Computed values

crystal, symmetry, case, theory, result
copper phosphide Cu2P7, "C2/m, monoclinic", -, r2SCAN, rms displacement u_rms of Cu along [100] at T = 298 K 0.094 Å; root-mean-square displacement of copper atoms along b at 298 K 0.084 Å; rms thermal displacement of Cu atoms parallel to c at 298 K 0.095 Å; rms displacement u_rms of P along [100] at T = 298 K 0.078 Å; root-mean-square displacement of phosphorus atoms along b at 298 K 0.079 Å; rms thermal displacement of P atoms parallel to c at 298 K 0.077 Å
strontium hafnium oxide Sr2Hf3O8, "C2/m, monoclinic", holes, r2SCAN+SOC, thermopower S with 1e+18 carriers/cm³ at room temperature 695 μV K⁻¹; thermopower S with 1e+19 carriers/cm³ at room temperature 497 μV K⁻¹; thermopower S with 1e+20 carriers/cm³ at room temperature 300 μV K⁻¹; thermopower S with 1e+21 carriers/cm³ at room temperature 116 μV K⁻¹
cubic antiperovskite Rb3OBr, -, holes, HSE06+SOC, thermopower S with 1e+18 carriers/cm³ at 900 K 846 μV K⁻¹; thermopower S with 1e+19 carriers/cm³ at 900 K 648 μV K⁻¹; thermopower S with 1e+20 carriers/cm³ at 900 K 450 μV K⁻¹; thermopower S with 1e+21 carriers/cm³ at 900 K 253 μV K⁻¹
yttrium molybdenum nitride YMoN3, "Ama2, orthorhombic", holes, HSE06+SOC, thermopower S with 1e+18 carriers/cm³ at 600 K 749 μV K⁻¹; thermopower S with 1e+19 carriers/cm³ at 600 K 551 μV K⁻¹; thermopower S with 1e+20 carriers/cm³ at 600 K 354 μV K⁻¹; thermopower S with 1e+21 carriers/cm³ at 600 K 163 μV K⁻¹
magnesium cobalt tin oxide MgCoSnO4, "Imma, orthorhombic", evaluated at temperature T = 300 K, r2SCAN+U, median free path ℓ of the phonons that carry heat 160 nm; median velocity of the phonons responsible for heat conduction 3.7 km/s; median τ of heat-carrying phonons 43 ps
copper zinc chromium sulfide CuZnCr4S8, "F-43m, cubic", -, r2SCAN, formation enthalpy -1.0 eV/atom
tantalum carbide Ta3C2, "R-3m, rhombohedral", -, r2SCAN, formation enthalpy -0.7 eV/atom
gallium aluminum antimonide GaAlSb2, "P-4m2, tetragonal", electrons, PBEsol on HSE06 bands+SOC, conductivity effective mass along a at room temperature 0.15 m0; conductivity effective mass along the c axis at room temperature 0.14 m0